Computed values

Crystal & Space group & System & Theory & γ_surf [J/m²] \\
\hline
rhombohedral LiNbO3 & R3c, No. 161 & (11-20)-oriented surface, t_film = 10.4 Å & GGA-PBE & 0.9 \\